Computed values

bcc In by LDA => calculated E<sub>g</sub> 0.00 eV [experiment: In (phase not stated): band gap 0 eV (a metal, no gap)]
TiWO5 [Pmn21], +2.4% shear strain between [100] and [001] by PBEsol => calculated E<sub>g</sub> 0.79 eV
alpha-quartz SiO<sub>2</sub>, +1.2% biaxial strain in the (0001) plane by r2SCAN (remark: doubtful) => hole effective mass (harmonic mean over directions) 3.346 mₑ
orthorhombic AlIn<sub>3</sub>NSb<sub>3</sub> [Pmm2] by AM05 => N(E) within ~0.2 eV of E<sub>F</sub> 0.214 states/eV per atom
monoclinic ZrHfGe<sub>2</sub>O<sub>8</sub> [Cm] by WC => calculated minimum vertical band gap 4.054 eV
orthorhombic GaB<sub>7</sub>N<sub>8</sub> [Imm2], at 1.5 GPa by rev-vdW-DF2 => effective mass of electrons 0.51 mₑ
tetragonal CoCuYBaO<sub>5</sub> [P4mm], +1% uniaxial strain along [100] by CHGNet 0.3.0 (machine-learned potential) => ΔE vs. the undeformed cell 0.414 meV atom⁻¹, uniaxial normal stress (compression negative) 0.963 GPa
HfNbCl6 [Fm-3m] by RPBE => Poisson's ratio (Voigt–Reuss–Hill average) 0.289, v<sub>L</sub> (polycrystal) 5.075 km/s, transverse sound velocity v<sub>t</sub> of the polycrystalline aggregate 2.765 km/s, Debye temperature Θ<sub>D</sub> from the average sound velocity 294.7 K
LaAlZrO5 [Amm2], at 6 GPa by HSE06 => calculated minimum vertical band gap 5.103 eV
tetragonal ZrNbO<sub>4</sub> [P-4m2], +0.5% biaxial strain in the (100) plane by PET-OMat-S (machine-learned potential) => volume per atom 11.3 Å³/atom
HfTaTiO6 [Imm2] by HSE06 => maximum site-projected spin moment 0.930 μ_B
rhombohedral Al<sub>3</sub>Cu<sub>2</sub> [R-3m] by PET-OMat-S (machine-learned potential) => formation enthalpy -0.11 eV/atom